Computed values

We ran r²SCAN+D4 on rhombohedral NaSbOSe (space group No. 160) and found that its hole conductivity effective mass (directional harmonic mean) is 1.111 m₀.

When tetragonal ordered Sr0.5Ca0.5ZrO3 (space group No. 123) is calculated with revPBE (remark: doubtful), the hole conductivity effective mass (directional harmonic mean) is 1.307 m₀.

We ran PBEsol on Al3P2As (space group P3m1) and found that its hole conductivity effective mass (directional harmonic mean) is 0.307 m₀.

When trigonal ordered W0.5Mo0.5Se1.5Te0.5 (space group No. 156) (-2.4% uniaxial strain along [0001]) is calculated with PBE+D3(BJ), the hole conductivity effective mass (directional harmonic mean) is 0.886 m₀, the strain energy per atom is 3.043 meV atom⁻¹ and the uniaxial tensile stress (negative in compression) is -1.966 GPa.

We ran GLLB-SC on zinc-blende aluminum phosphide (-0.8% biaxial strain in the (111) plane) and found that its hole conductivity effective mass (directional harmonic mean) is 0.393 m₀.

When trigonal GeSi2 (space group No. 164) (-1.2% uniaxial strain along [1-100]) is calculated with PBEsol, the hole conductivity effective mass (directional harmonic mean) is 0.172 m₀, the strain energy per atom is 1.461 meV atom⁻¹ and the uniaxial tensile stress (negative in compression) is -1.821 GPa.

We ran GLLB-SC on Ga2B3N3P2 (space group Cm) (at 15 GPa) and found that its hole conductivity effective mass (directional harmonic mean) is 0.398 m₀.

When WCrO6 (space group Amm2) is calculated with rev-vdW-DF2, the hole conductivity effective mass (directional harmonic mean) is 1.552 m₀.